fluorite-type AmO₂ was studied in HSE06 (remark: doubtful), where its density of states within about 0.2 eV of the Fermi energy equals 0.458 states/eV per atom and its spin polarisation near the Fermi level equals 100 %.
Within SCAN+rVV10, Ni₂IrV₂Si₄ [P3m1] is found to have a density of states within about 0.2 eV of the Fermi energy of 0.413 states/eV per atom, a spin polarisation near the Fermi level of 27.37 % and a maximum spin magnetic moment on a single atom of 0.715 μB.
RuCr₃Ta₂ [R3̄m] was studied in r2SCAN-L, where its density of states within about 0.2 eV of the Fermi energy equals 1.423 states/eV per atom.
Within r²SCAN, NbZrGe₂ [P6̄m2] (at 5 GPa) is found to have a density of states within about 0.2 eV of the Fermi energy of 0.500 states/eV per atom and a mean Fermi speed of 5.374 10⁵ m/s.
Within HSE06, CuHfGe [P6₃/mmc] is found to have a density of states within about 0.2 eV of the Fermi energy of 0.297 states/eV per atom.
V₂SiP₂S₂ [P6̄m2] was studied in LAK, where its density of states within about 0.2 eV of the Fermi energy equals 0.432 states/eV per atom.
Within AM05, Sn₂Au₂CuAg [Immm] (+1% uniaxial strain along [100]) is found to have a density of states within about 0.2 eV of the Fermi energy of 0.340 states/eV per atom, an E_strained − E_unstrained of 0.177 meV atom⁻¹ and a uniaxial stress (tension positive) of 0.079 GPa.
NiNbTa [P4/nmm] (on the lattice of TaNbPd) was studied in r²SCAN, where its density of states within about 0.2 eV of the Fermi energy equals 0.932 states/eV per atom.
Within MGGAC, RuMn [Pm3̄m] is found to have a density of states within about 0.2 eV of the Fermi energy of 0.487 states/eV per atom, a mean Fermi speed of 6.379 10⁵ m/s, a spin polarisation near the Fermi level of 55.22 % and a maximum spin magnetic moment on a single atom of 3.447 μB.
Within r2SCAN-L, Zn₆AgZr [P4/mmm] is found to have a density of states within about 0.2 eV of the Fermi energy of 0.296 states/eV per atom.
Within BLYP, Sn₂Ir [Fm3̄m] (+1.6% biaxial strain in the (001) plane, other dimensions held) is found to have a density of states within about 0.2 eV of the Fermi energy of 0.493 states/eV per atom, a mean Fermi speed of 6.665 10⁵ m/s, an E_strained − E_unstrained of 7.151 meV atom⁻¹ and an average in-plane stress (σxx + σyy)/2 (tensile > 0) of 2.927 GPa.
Ni₂Nb [Fd3̄m] (+1.6% biaxial strain in the (001) plane, other dimensions held) was studied in WC, where its density of states within about 0.2 eV of the Fermi energy equals 1.737 states/eV per atom.